{"formula": "elemental silicon-I", "case": "pair made of a substitutional gold atom and a substitutional antimony atom (AuSi–SbSi), charge 0, spin 1, about C3v symmetry, nucleus: Sb with 3 Si at 2.52 to 2.53 Å and 1 Au at 2.62 Å, part of the defect, 2.62 Å from the atom with the most spin", "xc": "PBEsol on HSE06 geometries", "remark": "the ground state is unsure; rough, as it's sensitive to the k-mesh; the isotropic part lacks core polarization; in a test radical the isotropic part was over 25% off the all-electron value", "isotropic ¹²¹Sb hyperfine coupling constant [MHz]": -57.2, "b(¹²¹Sb) (hyperfine convention A∥ = a + 2b) [MHz]": -1.92}
{"formula": "alpha-germanium", "case": "pair made of a substitutional antimony atom and a single vacancy (SbGe–VGe), at the measured lattice, charge 0, spin 1/2, about Cs symmetry, nucleus: Sb with 3 Ge at 2.64 to 2.66 Å, part of the defect, 3.56 Å from the atom with the most spin", "xc": "r²SCAN on HSE06 geometries", "remark": "the isotropic part lacks core polarization; in a test radical the isotropic part was over 25% off the all-electron value", "isotropic ¹²¹Sb hyperfine coupling constant [MHz]": 388, "b(¹²¹Sb) (hyperfine convention A∥ = a + 2b) [MHz]": -15.2}